{"formula": "SiTeI", "sg": "C2/m, No. 12", "xc": "r2SCAN+rVV10", "mean energy of the filled iodine 5p states measured from the valence band edge [eV]": -2.28}
{"formula": "RbSnI2Br", "sg": "P21/m, No. 11", "xc": "r2SCAN+rVV10", "mean energy of the filled iodine 5p states measured from the valence band edge [eV]": -1.73, "Br 4p PDOS per atom integrated over occupied states": 5.5, "mean energy of the filled bromine 4p states measured from the valence band edge [eV]": -2.05}
{"formula": "Tl2AgMnBr5", "sg": "Cmc21, No. 36", "xc": "r2SCAN+U+rVV10", "mean energy of the filled manganese 3d states measured from the valence band edge [eV]": -3.79, "Br 4p PDOS per atom integrated over occupied states": 5.5, "mean energy of the filled bromine 4p states measured from the valence band edge [eV]": -2.32}
{"formula": "KNa2SbBr6", "sg": "R3, No. 146", "xc": "r2SCAN+rVV10", "mean energy of the filled bromine 4p states measured from the valence band edge [eV]": -1.60}
{"formula": "LaSiAs3", "sg": "Pna21, No. 33", "xc": "DFT-r2SCAN", "mean energy of the filled arsenic 4s states measured from the valence band edge [eV]": -10.62, "As 4p PDOS per atom integrated over occupied states": 3.6, "mean energy of the filled arsenic 4p states measured from the valence band edge [eV]": -2.69}
{"formula": "Pb2ZnCl6", "sg": "C2/c, No. 15", "xc": "r2SCAN+rVV10", "mean energy of the filled chlorine 3p states measured from the valence band edge [eV]": -1.72}
{"formula": "Mn3Ga2Cl8", "sg": "C2/m, No. 12", "xc": "r2SCAN+U+rVV10", "mean energy of the filled chlorine 3p states measured from the valence band edge [eV]": -2.91}
{"formula": "Cs2U2S5", "sg": "Cmce, No. 64", "xc": "r2SCAN+rVV10", "mean energy of the filled sulfur 3p states measured from the valence band edge [eV]": -2.60}
{"formula": "CdGa2SnAs4", "sg": "I-42m, No. 121", "xc": "r2SCAN+rVV10", "mean energy of the filled tin 5s states measured from the valence band edge [eV]": -8.01, "Sn 5p PDOS per atom integrated over occupied states": 2.2, "As 4s PDOS per atom integrated over occupied states": 1.6, "mean energy of the filled arsenic 4s states measured from the valence band edge [eV]": -10.95, "As 4p PDOS per atom integrated over occupied states": 3.8, "mean energy of the filled arsenic 4p states measured from the valence band edge [eV]": -2.85}
{"formula": "Tl6SI4", "sg": "P4/mnc, No. 128", "xc": "r2SCAN+rVV10", "mean energy of the filled iodine 5p states measured from the valence band edge [eV]": -1.99}
{"formula": "Ba3In2P4", "sg": "Pnnm, No. 58", "xc": "r2SCAN+rVV10", "mean energy of the filled phosphorus 3p states measured from the valence band edge [eV]": -1.67}
{"formula": "NaTl2AgSe2", "sg": "Ibam", "xc": "r2SCAN+rVV10", "mean energy of the filled selenium 4p states measured from the valence band edge [eV]": -1.97}
{"formula": "BaGa2I8", "sg": "C2/m", "xc": "r2SCAN+rVV10", "mean energy of the filled iodine 5p states measured from the valence band edge [eV]": -1.33}
{"formula": "Rb2LiPuBr6", "sg": "P21/c, No. 14", "xc": "r2SCAN+U", "mean energy of the filled bromine 4p states measured from the valence band edge [eV]": -1.95}
{"formula": "CsBiBeTe3", "sg": "P21/m, No. 11", "xc": "r2SCAN+rVV10", "mean energy of the filled tellurium 5s states measured from the valence band edge [eV]": -10.33, "Te 5p PDOS per atom integrated over occupied states": 4.5, "mean energy of the filled tellurium 5p states measured from the valence band edge [eV]": -1.80}
{"formula": "KTlGa2Cl8", "sg": "R-3, No. 148", "xc": "r2SCAN+rVV10", "mean energy of the filled gallium 4s states measured from the valence band edge [eV]": -7.39, "Ga 4p PDOS per atom integrated over occupied states": 1.5, "Cl 3p PDOS per atom integrated over occupied states": 5.4, "mean energy of the filled chlorine 3p states measured from the valence band edge [eV]": -1.15}
{"formula": "AgNpH2Cl8", "sg": "P-1, No. 2", "xc": "r2SCAN+rVV10", "mean energy of the filled hydrogen 1s states measured from the valence band edge [eV]": -5.94, "Cl 3p PDOS per atom integrated over occupied states": 5.3, "mean energy of the filled chlorine 3p states measured from the valence band edge [eV]": -2.64}
{"formula": "LuTa6Cl18", "sg": "R-3", "xc": "r2SCAN+rVV10", "mean energy of the filled chlorine 3p states measured from the valence band edge [eV]": -4.71}
{"formula": "K2LiLuAs2", "sg": "Ibam, No. 72", "xc": "r2SCAN+rVV10", "mean energy of the filled arsenic 4s states measured from the valence band edge [eV]": -9.45, "As 4p PDOS per atom integrated over occupied states": 4.4, "mean energy of the filled arsenic 4p states measured from the valence band edge [eV]": -1.31}
{"formula": "TlAgZn2Cl6", "sg": "C2/c, No. 15", "xc": "r2SCAN+rVV10", "mean energy of the filled zinc 3d states measured from the valence band edge [eV]": -5.96, "Cl 3p PDOS per atom integrated over occupied states": 5.6, "mean energy of the filled chlorine 3p states measured from the valence band edge [eV]": -2.54}
{"formula": "TlHg5Cl11", "sg": "C2/m", "xc": "r2SCAN+rVV10", "mean energy of the filled chlorine 3p states measured from the valence band edge [eV]": -1.74}
{"formula": "Rb3USe4", "sg": "P2/c, No. 13", "xc": "r2SCAN+rVV10", "mean energy of the filled selenium 4p states measured from the valence band edge [eV]": -1.26}
{"formula": "Sc3SI4Br3", "sg": "P3m1, No. 156", "xc": "r2SCAN+rVV10", "mean energy of the filled bromine 4p states measured from the valence band edge [eV]": -2.54}
{"formula": "BaPbSn2Se4", "sg": "P2/m, No. 10", "xc": "r2SCAN+rVV10", "mean energy of the filled tin 5s states measured from the valence band edge [eV]": -5.68, "Sn 5p PDOS per atom integrated over occupied states": 1.7, "Se 4p PDOS per atom integrated over occupied states": 4.8, "mean energy of the filled selenium 4p states measured from the valence band edge [eV]": -2.55}
{"formula": "Tl2FeSnCl6", "sg": "P-1", "xc": "r2SCAN+U+rVV10", "mean energy of the filled tin 5s states measured from the valence band edge [eV]": -4.63, "Sn 5p PDOS per atom integrated over occupied states": 1.3, "Cl 3p PDOS per atom integrated over occupied states": 5.5, "mean energy of the filled chlorine 3p states measured from the valence band edge [eV]": -2.84}
{"formula": "CuAsS2", "sg": "Pna21, No. 33", "xc": "DFT-r2SCAN", "mean energy of the filled sulfur 3p states measured from the valence band edge [eV]": -3.98}
{"formula": "BaCaSnCl6", "sg": "P-31c", "xc": "r2SCAN+rVV10", "mean energy of the filled chlorine 3p states measured from the valence band edge [eV]": -2.38}
{"formula": "K2ThSnS4", "sg": "P2/m, No. 10", "xc": "r2SCAN+rVV10", "mean energy of the filled tin 5s states measured from the valence band edge [eV]": -5.03, "Sn 5p PDOS per atom integrated over occupied states": 1.6, "S 3p PDOS per atom integrated over occupied states": 4.8, "mean energy of the filled sulfur 3p states measured from the valence band edge [eV]": -2.58}
{"formula": "CaLaAgTe2Se", "sg": "Cmcm, No. 63", "xc": "r2SCAN+rVV10", "mean energy of the filled tellurium 5s states measured from the valence band edge [eV]": -10.55, "Te 5p PDOS per atom integrated over occupied states": 4.8, "mean energy of the filled tellurium 5p states measured from the valence band edge [eV]": -2.02, "Se 4p PDOS per atom integrated over occupied states": 5.0, "mean energy of the filled selenium 4p states measured from the valence band edge [eV]": -2.78}
{"formula": "Cs2Hg2ThS5", "sg": "P2/c, No. 13", "xc": "r2SCAN+rVV10", "mean energy of the filled thorium 5f states measured from the valence band edge [eV]": -0.82, "S 3p PDOS per atom integrated over occupied states": 4.9, "mean energy of the filled sulfur 3p states measured from the valence band edge [eV]": -1.39}
{"formula": "Ba2CdUS6", "sg": "C2/m, No. 12", "xc": "r2SCAN+rVV10", "mean energy of the filled uranium 5f states measured from the valence band edge [eV]": -1.27, "S 3p PDOS per atom integrated over occupied states": 4.8, "mean energy of the filled sulfur 3p states measured from the valence band edge [eV]": -1.75}
{"formula": "Cs2CrTiS4", "sg": "Fddd, No. 70", "xc": "r2SCAN+rVV10", "mean energy of the filled sulfur 3p states measured from the valence band edge [eV]": -3.19}